Relaxed structures from a DFT study of these cases:
- the reaction Cu* + CO(g) → Cu(CO)* at a top Cu atom (originally bonded to 3 Cl) on CuCl(110)
- the reaction Cu(CO)* + Cl* → Cu vacancy + CuCl(CO)(g) at a top Cu atom (originally bonded to 3 Cl) on CuCl(110)
- the reaction Cu* + Cl* → Cu vacancy + CuCl(g) at a top Cu atom (originally bonded to 3 Cl) on CuCl(110)
- the reaction Cu* + Cl* + CO(g) → Cu vacancy + CuCl(CO)(g) at a top Cu atom (originally bonded to 3 Cl) on CuCl(110)
- the etch reaction CuCl(s) + CO(g) → CuCl(CO)(g) of bulk CuCl (F-43m)
- a top Cu atom (originally bonded to 3 Cl) carrying 1 CO on CuCl(110)

They can include metastable forms and reference structures, such as a clean host or a free molecule. Learned potentials proposed many of the starting structures, and made any amorphous part.

A slab (CCl40Cu40O), relaxed in r2SCAN+rVV10 with the first 32 atoms held:
82
Lattice="13.0353 0 0 -4.3451 12.2898 0 0 0 27.5" pbc="T T F"
Cl 12.092 0.632 6
Cl 7.573 3.756 6.148
Cl -0.889 9.803 6.06
Cl 0.627 3.82 6.333
Cl 3.107 6.953 6.313
Cl 5.099 0.715 6.448
Cl 9.608 7.147 6.45
Cl 5.309 10.296 6.463
Cu 8.016 5.711 7.099
Cu 1.366 5.764 7.077
Cu 10.294 0.225 7.222
Cu 11.758 2.483 7.181
Cu 5.871 2.699 7.224
Cu 3.611 8.974 7.188
Cu -2.691 9.455 7.328
Cu -1.094 11.67 7.266
Cu 2.145 3.43 7.918
Cu 6.045 8.844 7.964
Cu 6.531 0.424 8.143
Cu -1.965 7.074 8.071
Cl 1.945 0.923 8.221
Cl 4.275 4.064 8.2
Cu 4.342 6.754 8.201
Cu 12.612 0.35 8.257
Cu 8.169 3.28 8.26
Cl 10.572 4.003 8.264
Cu -0.366 9.421 8.283
Cl 8.449 10.142 8.255
Cl 1.986 10.181 8.281
Cl 8.697 0.835 8.622
Cl 6.624 6.789 8.587
Cl 0.17 7.002 8.607
Cu 11.786 2.807 9.734
Cu 5.519 2.895 9.724
Cu 3.303 9.013 9.713
Cu -3.197 9.348 9.861
Cu -1.237 12.161 9.852
Cl 0.969 3.762 10.021
Cl 5.43 9.913 10.129
Cl 5.329 0.684 10.223
Cl 9.867 6.974 10.183
Cl 3.245 6.821 10.279
Cl 11.852 0.643 10.373
Cl 7.574 3.815 10.366
Cl -1.038 9.949 10.399
Cu 1.078 5.945 10.722
Cu 5.288 12.107 10.732
Cu 7.867 6.088 10.791
Cl 4.342 3.72 11.84
Cl 2.209 0.844 11.904
Cl 11.042 3.883 11.932
Cl 2.301 9.949 11.911
Cl 8.642 9.982 11.946
Cu 1.966 3.608 12.051
Cl 6.331 7.005 12.215
Cu 6.288 9.497 12.188
Cl 8.403 0.834 12.304
Cu 10.505 6.256 12.274
Cl -0.154 7.068 12.269
Cu 1.751 12.174 12.326
Cu 0.147 0.281 12.445
Cu 8.879 3.991 12.383
Cu 3.955 5.837 12.423
Cu 0.196 9.698 12.572
Cu 1.525 5.846 13.243
Cu 9.698 8.555 13.241
Cu -0.586 2.623 13.297
Cu 8.167 6.305 13.309
Cu 3.966 9.366 13.273
Cu 5.368 11.621 13.259
Cu -0.655 11.997 13.299
Cl 11.669 0.657 14.004
Cu 5.183 3.397 14.017
Cl 7.432 4.073 14.047
Cl 3.214 7.184 14.024
Cl -1.435 10.015 14.018
Cl 5.307 1.021 14.109
Cl 1.124 3.792 14.135
Cl 5.799 9.784 14.442
Cl 10.005 6.78 14.494
C 4.297 4.082 15.435
O 3.804 4.501 16.365

A slab (CCl40Cu40O), relaxed in r2SCAN+rVV10 with the first 32 atoms held:
82
Lattice="13.0353 0 0 -4.3451 12.2898 0 0 0 27.5" pbc="T T F"
Cl 12.092 0.632 6
Cl 7.573 3.756 6.148
Cl -0.889 9.803 6.06
Cl 0.627 3.82 6.333
Cl 3.107 6.953 6.313
Cl 5.099 0.715 6.448
Cl 9.608 7.147 6.45
Cl 5.309 10.296 6.463
Cu 8.016 5.711 7.099
Cu 1.366 5.764 7.077
Cu 10.294 0.225 7.222
Cu 11.758 2.483 7.181
Cu 5.871 2.699 7.224
Cu 3.611 8.974 7.188
Cu -2.691 9.455 7.328
Cu -1.094 11.67 7.266
Cu 2.145 3.43 7.918
Cu 6.045 8.844 7.964
Cu 6.531 0.424 8.143
Cu -1.965 7.074 8.071
Cl 1.945 0.923 8.221
Cl 4.275 4.064 8.2
Cu 4.342 6.754 8.201
Cu 12.612 0.35 8.257
Cu 8.169 3.28 8.26
Cl 10.572 4.003 8.264
Cu -0.366 9.421 8.283
Cl 8.449 10.142 8.255
Cl 1.986 10.181 8.281
Cl 8.697 0.835 8.622
Cl 6.624 6.789 8.587
Cl 0.17 7.002 8.607
Cu 11.808 2.804 9.724
Cu 5.488 2.904 9.738
Cu 3.22 8.93 9.69
Cu -3.184 9.335 9.845
Cu -1.212 12.151 9.827
Cl 0.973 3.771 9.997
Cl 5.413 9.871 10.144
Cl 5.342 0.688 10.231
Cl 9.841 6.97 10.187
Cl 3.314 6.806 10.324
Cl 11.845 0.635 10.371
Cl 7.583 3.818 10.368
Cl -1.035 9.945 10.406
Cu 1.182 5.975 10.674
Cu 5.272 12.063 10.723
Cu 7.831 6.097 10.817
Cl 4.298 3.807 11.71
Cl 2.231 0.849 11.882
Cl 11.156 3.909 11.907
Cl 2.298 10.03 11.916
Cu 1.945 3.513 12.016
Cl 8.655 9.964 11.951
Cu 10.608 6.277 12.244
Cl -0.089 7.068 12.236
Cu 6.31 9.547 12.183
Cl 8.423 0.857 12.291
Cu 8.98 4.006 12.268
Cu 0.157 0.318 12.408
Cl 6.345 6.905 12.375
Cu 1.765 12.275 12.356
Cu 0.212 9.733 12.583
Cu 1.596 5.818 13.197
Cu 9.732 8.544 13.232
Cu 3.991 9.446 13.234
Cu -0.466 2.66 13.275
Cu 8.285 6.271 13.318
Cu 5.415 11.677 13.263
Cu -0.636 12.039 13.299
Cu 4.48 5.549 13.433
Cu 5.449 3.359 13.763
Cl 11.706 0.713 13.99
Cl 3.17 7.275 13.968
Cl -1.413 10.057 14.024
Cl 1.261 3.797 14.14
Cl 7.686 3.973 14.058
Cl 5.288 1.11 14.155
Cl 5.82 9.813 14.428
Cl 10.12 6.784 14.48
C 4.592 4.486 15.046
O 4.33 4.539 16.161

A slab (CCl40Cu40O), relaxed in r2SCAN+rVV10 with the first 32 atoms held:
82
Lattice="13.0353 0 0 -4.3451 12.2898 0 0 0 27.5" pbc="T T F"
Cl 12.092 0.632 6
Cl 7.573 3.756 6.148
Cl -0.889 9.803 6.06
Cl 0.627 3.82 6.333
Cl 3.107 6.953 6.313
Cl 5.099 0.715 6.448
Cl 9.608 7.147 6.45
Cl 5.309 10.296 6.463
Cu 8.016 5.711 7.099
Cu 1.366 5.764 7.077
Cu 10.294 0.225 7.222
Cu 11.758 2.483 7.181
Cu 5.871 2.699 7.224
Cu 3.611 8.974 7.188
Cu -2.691 9.455 7.328
Cu -1.094 11.67 7.266
Cu 2.145 3.43 7.918
Cu 6.045 8.844 7.964
Cu 6.531 0.424 8.143
Cu -1.965 7.074 8.071
Cl 1.945 0.923 8.221
Cl 4.275 4.064 8.2
Cu 4.342 6.754 8.201
Cu 12.612 0.35 8.257
Cu 8.169 3.28 8.26
Cl 10.572 4.003 8.264
Cu -0.366 9.421 8.283
Cl 8.449 10.142 8.255
Cl 1.986 10.181 8.281
Cl 8.697 0.835 8.622
Cl 6.624 6.789 8.587
Cl 0.17 7.002 8.607
Cu 11.838 2.844 9.722
Cu 3.267 8.981 9.707
Cu 5.472 3.001 9.814
Cu -3.222 9.357 9.873
Cu -1.28 12.158 9.865
Cl 0.997 3.733 10.06
Cl 5.439 9.854 10.149
Cl 5.283 0.715 10.166
Cl 9.847 6.994 10.176
Cl 3.298 6.801 10.291
Cl 11.891 0.668 10.382
Cl 7.604 3.8 10.372
Cl -1.057 9.945 10.399
Cu 5.407 12.058 10.646
Cu 1.158 5.926 10.703
Cu 7.861 6.039 10.791
Cl 4.43 3.66 11.911
Cl 11.036 3.926 11.891
Cl 2.273 9.913 11.86
Cl 2.209 0.789 11.963
Cl 8.653 9.981 11.999
Cl 8.363 0.833 12.115
Cu 2.173 3.684 12.066
Cu 10.58 6.299 12.249
Cl -0.139 7.072 12.221
Cu 6.277 9.504 12.221
Cu 1.592 12.161 12.17
Cl 6.38 6.988 12.268
Cu 0.132 0.24 12.482
Cu 8.919 4.162 12.485
Cu 3.908 5.708 12.483
Cu 0.149 9.597 12.519
Cu 8.281 6.555 13.245
Cu 5.258 11.658 13.221
Cu -0.687 2.604 13.282
Cu 1.499 5.842 13.255
Cu 9.864 8.641 13.292
Cu 3.906 9.344 13.251
Cu -0.672 11.941 13.254
Cl 11.581 0.65 13.975
Cl 1.04 3.774 14.049
Cl 3.213 7.164 13.997
Cl 7.478 3.756 14.067
Cl -1.357 9.947 14.113
Cl 5.51 0.592 14.245
Cu 7.755 1.528 14.402
Cl 5.709 9.835 14.435
Cl 10.051 6.76 14.499
C 8.63 0.799 15.792
O 9.135 0.38 16.718
